DFT results

crystal  symmetry  measured  functional  remark  formation energy [eV/atom]
SnCd3S4  I-42m, No. 121  -  r²SCAN  -  -0.60
RbK3Ga4H4  Pm, No. 6  -  SevenNet-l3i5+D3(BJ) (machine-learned potential)  -  -0.25
BaPb3SeS3  I4/mmm, No. 139  -  vdW-DF2  doubtful: it includes the strain energy of another functional's geometry  -1.09
Rh3In  I4/mmm, No. 139  -  r2SCAN+SOC  -  -0.21
ZrSnSSe3  Pm, No. 6  -  SevenNet-0+D3(BJ) (machine-learned potential)  -  -0.92
Pd6Ge2Sb  P-62m, No. 189  -  r²SCAN  -  -0.47
α-PbO2-type GeO2  Pbcn  GeO2 (phase not stated): formation enthalpy -558 kJ/mol (298 K)  LDA  doubtful: it includes the strain energy of another functional's geometry  -2.01
AgIn8  I4/mmm, No. 139  -  PBEsol  -  0.02
Ag2TeI6  P-31m, No. 162  -  r2SCAN+D3(BJ)  -  -0.44
RbK2Bi  P-6m2, No. 187  -  r²SCAN  -  -0.50
Nb4VMn5  P4/mmm, No. 123  -  PET-OMat-S (machine-learned potential)  -  -0.15
Ta5VCrGa  Pmm2, No. 25  -  PBEsol  -  -0.03
CsPdC2N2Br  I4/mmm, No. 139  -  r²SCAN  -  -0.37
Pd2Pt6Si  Immm  -  PET-MAD-S 1.6 (machine-learned potential)  -  -0.17
HfTeSCl2  Cm, No. 8  -  rev-vdW-DF2  -  -1.36
BaPdSi3  I4mm  -  AM05  doubtful: it includes the strain energy of another functional's geometry  -0.60
RbBiF6  R-3, No. 148  -  LDA  doubtful: it includes the strain energy of another functional's geometry  -2.40
HfZrTaTe6  Cm  -  r2SCAN+D3(BJ)  -  -0.79
CrW5Pt2  P-4m2  -  PBEsol  -  0.00
Y2CI2  R-3m, No. 166  -  LDA  doubtful: it includes the strain energy of another functional's geometry  -1.34
Zr5In3  Fmmm, No. 69  -  PBEsol  -  -0.29
Ti2MoWGe4Si4  C222, No. 21  -  PET-OMAD-S (machine-learned potential)  -  -0.41
Cs2Cu2CrTe4  C2/m, No. 12  -  PBEsol  -  -0.45
Ta3W2Mo  Cmmm  -  OFR2  doubtful: it includes the strain energy of another functional's geometry  -0.13